Computed values

- Rh4Al (I4/m), Sn substituting for Al, 25% Sn: r2SCAN unit-cell edge length a 6.019 Å, unit cell dimension c 3.857 Å, average of the 12 shortest interatomic distances from the doping site 2.748 Å, relative change in mean atomic volume 2.112 %
- In₅Al₃PSb₇ (Pm, #6), Bi_Sb (site 4 of 7), on 1 of 14 sublattice sites: r2SCAN unit-cell edge length a 7.769 Å, b 4.471 Å, unit cell dimension c 14.87 Å, average of the 4 shortest interatomic distances from the doping site 2.799 Å, relative change in mean atomic volume 0.578 %
- SnMoSe₄, Cl_Se (next to 2 Mo and 1 Sn) in a sheet, on 1 of 24 sublattice sites: r2SCAN unit-cell edge length a 3.508 Å, b 6.564 Å, distance between the outermost atomic planes 4.089 Å, relative variation of the area per atom 1.396 %
- Cd₂Zn₄S₅Se (Pm, #6), Hg_Cd (next to 4 S), on 1 of 4 sublattice sites: r2SCAN unit-cell edge length a 6.901 Å, b 3.941 Å, unit cell dimension c 9.663 Å, average of the 4 shortest interatomic distances from the doping site 2.543 Å, relative change in mean atomic volume 0.172 %
- ZnMo2O7 (P21), W substituting for Mo (site 1 of 2), 12.5% W: PBEsol unit-cell edge length a 5.922 Å, b 8.535 Å, unit cell dimension c 7.998 Å, average of the 4 shortest interatomic distances from the doping site 1.780 Å, relative change in mean atomic volume 0.092 %
- PtN2O2 (R-3m), Ag substituting for Pt, 1 in 7: r²SCAN+rVV10 unit-cell edge length a 3.149 Å, average of the 6 shortest interatomic distances from the doping site 2.170 Å, relative change in mean atomic volume 1.370 %
- Hf₃S₄Te₂ (P3m1, #156), Nb_Hf (site 2 of 3), on 1 of 12 sublattice sites: r²SCAN+D3(BJ) unit-cell edge length a 3.713 Å, unit cell dimension c 18.62 Å, average of the 6 shortest interatomic distances from the doping site 2.530 Å, relative change in mean atomic volume -1.224 %
- NiCu₄Al₂ (Cm, #8): r2SCAN unit-cell edge length a 8.384 Å, b 3.585 Å, unit cell dimension c 5.627 Å, calculated density 7.238 g/cm³, mean nearest-neighbour (NN) spacing 2.484 Å, angle between the a and c axes of the conventional cell 95.56 °